According to DFT-PBEsol, SrAl4 (space group I4/mmm) (remark: doubtful) has a density of states within about 0.2 eV of the Fermi level of 0.240 states/eV per atom. According to DFT-PBE, 4H-Ge (+2.25% equibiaxial strain in (10-10), other strain components zero) has a calculated band gap of 0.00 eV. At the PBE+D3(BJ) level, Sn2GeSiO8 (space group Pm) (+1% biaxial strain in the (001) plane) shows a mean electron effective mass of 0.19 electron masses. According to DFT-PBE, SiGeO4 (space group No. 65) (using the TiGeO4 cell parameters) (remark: doubtful) has a mean electronic relative permittivity of 4.668 and a long-wavelength refractive index (mean over directions) of 2.160. At the DFT-PBEsol level, Zn4SeS3 (space group No. 215) (P = 10 GPa) shows a calculated smallest direct gap of 2.139 eV. According to r2SCAN+rVV10, MnNiAg2 (space group P4/mmm) has a density of states within about 0.2 eV of the Fermi level of 0.453 states/eV per atom, a mean Fermi velocity of 4.525 10⁵ m/s, a spin polarisation near the Fermi level of -36.34 % and a largest spin moment on one atom of 4.032 μB. At the vdW-DF2 level, Mg4Zn3O7 (space group No. 166) (R-3m site ordering, fraction of unlike pairs = 43%) shows a mean electron effective mass of 0.30 electron masses. At the DFT (LDA) level, VFeS2F2 (space group Pmm2) (at 8 GPa) shows a largest spin moment on one atom of 0.007 μB. According to DFT-PBEsol, GeSi3O8 (space group No. 143) (+2.4% equibiaxial strain in (0001), other strain components zero) has an energy relative to the unstrained cell of 2.977 meV/atom and a mean in-plane stress, positive in tension of 1.495 GPa. At the DFT-PBE level, FeMnNi (space group No. 42) shows a longest distance from Fe to its first shell of neighbours of 2.525 Å. According to MACE-MPA-0+D3(BJ) (machine-learned potential), ScAl3O6 (space group Cm) has a formation energy of -3.12 eV per atom. At the DFT-PBEsol level, Cs2CuBiI6 (space group No. 123) (remark: doubtful) shows a density of states within about 0.2 eV of the Fermi level of 0.202 states/eV per atom.